Crystal & Symmetry & Theory & Remark & B$_0$ [GPa] & lab value \\
\hline
LaYNb$_2$O$_8$ & C2, no. 5 & MACE-MPA-0 (machine-learned potential) & - & 120 & - \\
Ga$_2$Al$_4$As$_2$PSb$_3$ & Pm, no. 6 & DFT (PBEsol) & - & 62 & - \\
BiSb$_3$Te$_6$ & Pm, no. 6 & MACE-MPA-0+D3(BJ) (machine-learned potential) & - & 38 & Bi0.5Sb1.5Te3 (alloy, R-3m): bulk modulus 43.7 GPa (initial sample before powdering, 4 mass% excess Te, ultrasonic) \\
CoCuAl$_2$ & Pmn2$_1$, no. 31 & EAM (force field) & doubtful: it relaxed to a cell whose proportions differ from the given one's by over 8% & 68 & - \\
ordered Hf$_2$TiSi$_{0.5}$Ge$_{0.5}$O$_8$ & Pmmm, no. 47 & MACE-MPA-0 (machine-learned potential) & - & 208 & - \\
ScBi2AlO6 & R3 & MACE-MPA-0 (machine-learned potential) & - & 94 & - \\
NiRu$_3$Si$_8$ & Pm$\bar{3}$m, no. 221 & PET-OMat-S (machine-learned potential) & - & 160 & - \\
SrMgSe2 & P4/mmm & PET-OMAD-S (machine-learned potential) & - & 53 & - \\
MgAs2O6 & C2/m & DFT (PBEsol) & - & 53 & - \\
Bi$_4$Sb$_2$Te$_9$ & Cm, no. 8 & PET-MAD-S 1.6+D3(BJ) (machine-learned potential) & - & 28 & - \\
Cs$_2$TiBrICl$_4$ & I4mm, no. 107 & PET-MAD-S 1.6+D3(BJ) (machine-learned potential) & - & 15 & - \\
PtHg2GaPb2 & R-3m & SevenNet-0 (machine-learned potential) & doubtful: it relaxed to a cell whose proportions differ from the given one's by over 8% & 36 & - \\